1. wurtzite aluminum nitride (P6_3mc), (Sc_{Al} + H_{i}) complex, charge +1, Cs symmetry, local vibrational mode: the highest of 3, mainly a stretch of N-H: r2SCAN 1D anharmonic fundamental frequency along this mode 3095 cm^-1, anharmonic first-overtone frequency 6011 cm^-1, anharmonically corrected fundamental band position after H-to-D exchange 2295 cm^-1, anharmonicity-corrected H/D isotopic wavenumber ratio 1.349, relative anharmonic correction to the harmonic frequency -5.3 %
2. zircon-type hafnium silicate, (B_{Si} + H_{i}) complex, charge 0, C1 symmetry, local vibrational mode: the highest of 4, mainly a stretch of O-H: r2SCAN 1D anharmonic fundamental frequency along this mode 3464 cm^-1, anharmonic first-overtone frequency 6736 cm^-1, anharmonically corrected fundamental band position after H-to-D exchange 2558 cm^-1, anharmonicity-corrected H/D isotopic wavenumber ratio 1.354, relative anharmonic correction to the harmonic frequency -5.0 %
3. c-silicon, (C_{Si} + H_{i}) complex, charge 0, C3v symmetry, local vibrational mode: the highest of 4, mainly a stretch of C-H: r2SCAN (remark: the harmonic and anharmonic values are both rough; the neighbours' giving way would lower it by roughly 2%) 1D anharmonic fundamental frequency along this mode 2171 cm^-1, anharmonic first-overtone frequency 3787 cm^-1, anharmonically corrected fundamental band position after H-to-D exchange 1679 cm^-1, anharmonicity-corrected H/D isotopic wavenumber ratio 1.293, relative anharmonic correction to the harmonic frequency -14.6 %
4. rutile titanium dioxide, H_{i} defect, charge +1, Cs symmetry, local vibrational mode: the highest of 2, mainly a stretch of O-H: r2SCAN (remark: the perfect host has unstable modes in r2SCAN; the neighbours' giving way would lower it by roughly 1%) 1D anharmonic fundamental frequency along this mode 3322 cm^-1, anharmonic first-overtone frequency 6417 cm^-1, anharmonically corrected fundamental band position after H-to-D exchange 2459 cm^-1, anharmonicity-corrected H/D isotopic wavenumber ratio 1.351, relative anharmonic correction to the harmonic frequency -5.8 %